AgCd2AlTe4 (I-42m), +1.5% biaxial strain in the (001) plane by HSE06 => calculated min. direct gap 1.702 eV, E_strained − E_unstrained 1.983 meV per atom, half-trace of the in-plane stress tensor (compression negative) 0.632 GPa
Co5MoTi4 (P4/mmm) by r²SCAN (remark: doubtful: it includes the strain energy of another functional's geometry) => ΔHf -0.24 eV/atom
Cd3Ca (Pm-3m) by PBEsol (remark: doubtful) => λe-ph 0.736, electron mean free path at 300 K 5.538 nm
CuRbTe (P-6m2) by PET-OMat-S (machine-learned potential) (remark: without LO-TO splitting) => ω_max(Γ) 155 cm-1
Ga5P3As2 (Imm2) by PBEsol (remark: doubtful) => orientationally averaged electronic relative permittivity εr,∞ 11.82, long-wavelength index of refraction (isotropic average) 3.439
YScIn2N4 (R3m), -1% uniaxial strain along [0001] by PBEsol => mean atomic volume 12.6 Å3/atom
BSi2P (I-42d), +1.2% uniaxial strain along [100] by r²SCAN => mean atomic volume 15.3 Å3/atom
CuAl3P2Se2 (P-4m2), -1% biaxial strain in the (001) plane by r²SCAN (remark: doubtful) => orientationally averaged electronic relative permittivity εr,∞ 7.156, long-wavelength index of refraction (isotropic average) 2.675
antiperovskite GaCr3N (Pm-3m) by PET-OMAD-S (machine-learned potential) (remark: without LO-TO splitting) => ω_max(Γ) 664 cm-1
BaScPd2Ga2 (P-3m1) by PET-MAD-S 1.6 (machine-learned potential) => compression modulus 64 GPa
Al4GaInP6 (P3m1), -2% biaxial strain in the (0001) plane by PBEsol => mean atomic volume 20.6 Å3/atom
TaLaMg2Se6 (R-3) by PBEsol => calculated electronic band gap 0.61 eV